Computed values

crystal & space group & system & functional & result \\
\hline
Zr2TiVN4 & R3m & (11-20) surface, 4.6 Å film & DFT (PBEsol) & surface energy γ 2.74 J/m² \\
BeMgPo2 & P-4m2 & - & HSE06 hybrid DFT & average volume per atom 30.5 Å³/atom \\